First-principles data

amorphous Ru54W36C10 (melt-quenched, atoms at rest) was studied in r2SCAN + Kubo-Greenwood on PBEsol geometries (remark: this method missed its lab check on glasses; a learned potential made the glass), where its residual resistivity ρ0 equals 128 micro-ohm cm. Zr randomly substituted for Al in Al (space group Fm-3m) (c = 2.9/100 per lattice site, no phonons, direction-averaged) was studied in PBEsol + Kubo-Greenwood, where its residual resistivity ρ0 equals 14.5 micro-ohm cm and its specific residual resistivity of the defects ρ0/c equals 5.0 μΩ cm per % of sites. Site-exchange disorder in MoSi2 (space group I4/mmm) (long-range order 0.76, with 1 for full order and 0 for random, initialized ferromagnetically, frozen ions, averaged over directions, 1/ρ = 1/ρ↑ + 1/ρ↓) was studied in LDA + Kubo-Greenwood on PBEsol geometries (remark: not checked against measurements; the true value may be far higher, owing to localization; the host has few or slow carriers, so it may be off severalfold; run without spin, though such a defect may be magnetic; relaxed without spin), where its residual resistivity ρ0 equals 395 micro-ohm cm. Ta randomly substituted for Al in CuAl2 (space group I4/mcm) (c = 2.9/100 per lattice site, or 4% relative to Al sites only, static ions, directional average) was studied in LDA + Kubo-Greenwood on PBEsol geometries, where its residual resistivity ρ0 equals 39.1 micro-ohm cm and its specific residual resistivity of the defects ρ0/c equals 14 μΩ cm per % of sites. Antisite disorder in Sc2Al (space group P63/mmc) (long-range order parameter 0.01, where 1 is ordered and 0 random, atoms at rest, averaged over directions) was studied in PBEsol + Kubo-Greenwood (remark: not checked against measurements; the lattice partly rebuilt itself on relaxing; a cell changed shape, which a film might not allow), where its residual resistivity ρ0 equals 193 micro-ohm cm. Within PBEsol + Kubo-Greenwood, Zn randomly substituted for Si in NiSi (space group Pnma) (c = 6.2/100 per lattice site, or 12% relative to Si sites only, static ions, directional average) (remark: a cell changed shape, which a film might not allow) is found to have a residual resistivity ρ0 of 20.6 micro-ohm cm and a specific residual resistivity of the defects ρ0/c of 3.3 μΩ cm per % of sites. Within r2SCAN + Kubo-Greenwood on PBEsol geometries, Zr randomly substituted for Rh in Rh (space group Fm-3m) (c = 2.9/100 per lattice site, no phonons, direction-averaged) is found to have a residual resistivity ρ0 of 8.5 micro-ohm cm and a specific residual resistivity of the defects ρ0/c of 2.9 μΩ cm per % of sites. Within LDA + Kubo-Greenwood on PBEsol geometries, S randomly substituted for N in ZrN (space group Fm-3m) (c = 12.0/100 per lattice site, or 24% relative to N sites only, static ions, directional average) is found to have a residual resistivity ρ0 of 46.9 micro-ohm cm and a specific residual resistivity of the defects ρ0/c of 3.9 μΩ cm per % of sites. Lu randomly substituted for Si in LuSi (space group Cmcm) (c = 6.2/100 per lattice site, or 12% relative to Si sites only, static ions, directional average) was studied in r2SCAN + Kubo-Greenwood on PBEsol geometries (remark: many defects may have changed form on relaxing; a cell changed shape, which a film might not allow), where its residual resistivity ρ0 equals 165 micro-ohm cm and its specific residual resistivity of the defects ρ0/c equals 26 μΩ cm per % of sites. Within LDA + Kubo-Greenwood on PBEsol geometries, Si randomly substituted for Al in RuAl (space group Pm-3m) (c = 25.0/100 per lattice site, or 50% relative to Al sites only, static ions, directional average) is found to have a residual resistivity ρ0 of 8.2 micro-ohm cm and a specific residual resistivity of the defects ρ0/c of 0.33 μΩ cm per % of sites. Randomly placed V atoms on Ir sites in Ir (space group Fm-3m) (12.0 per 100 lattice sites, atoms at rest, averaged over directions) was studied in LDA + Kubo-Greenwood on PBEsol geometries (remark: spin-orbit coupling, which is left out, would probably raise it), where its residual resistivity ρ0 equals 28.1 micro-ohm cm and its specific residual resistivity of the defects ρ0/c equals 2.3 μΩ cm per % of sites. Within r2SCAN + Kubo-Greenwood on PBEsol geometries, amorphous-phase Ni54Al36O10 (liquid-quenched, without atomic vibrations) (remark: this method missed its lab check on glasses; its elements have begun to separate, so it may depend on the cell's size; a learned potential made the glass) is found to have a residual resistivity ρ0 of 127 micro-ohm cm. Within r2SCAN + Kubo-Greenwood on PBEsol geometries, As randomly substituted for Cu in Cu (space group Fm-3m) (c = 12.0/100 per lattice site, no phonons, direction-averaged) is found to have a residual resistivity ρ0 of 60.1 micro-ohm cm and a specific residual resistivity of the defects ρ0/c of 5.0 μΩ cm per % of sites. Within r2SCAN + Kubo-Greenwood on PBEsol geometries, Cr randomly substituted for Ti in TiSi2 (space group Fddd) (c = 2.9/100 per lattice site, or 9% relative to Ti sites only, static ions, directional average) is found to have a residual resistivity ρ0 of 28.2 micro-ohm cm and a specific residual resistivity of the defects ρ0/c of 9.9 μΩ cm per % of sites. Cr randomly substituted for W in W (space group Im-3m) (c = 25.0/100 per lattice site, no phonons, direction-averaged) was studied in r2SCAN + Kubo-Greenwood on PBEsol geometries (remark: the extrapolation to zero broadening is over 20% unsure; spin-orbit coupling, which is left out, would probably raise it), where its residual resistivity ρ0 equals 5.1 micro-ohm cm and its specific residual resistivity of the defects ρ0/c equals 0.20 μΩ cm per % of sites. Within r2SCAN + Kubo-Greenwood on PBEsol geometries, amorphous-phase Ru60Ta15C25 (liquid-quenched, without atomic vibrations) (remark: this method missed its lab check on glasses; some light atoms bonded to each other; a learned potential made the glass) is found to have a residual resistivity ρ0 of 143 micro-ohm cm.